{"compound": "Pb₄Mg₂S₃Se₃", "space_group": "C2/m", "method": "MACE-MPA-0 (machine-learned potential)", "K0 [GPa]": 48}
{"compound": "In₃GaAl₂As₆", "space_group": "P3m1", "method": "TASK", "conduction-band effective mass [mₑ]": 0.10}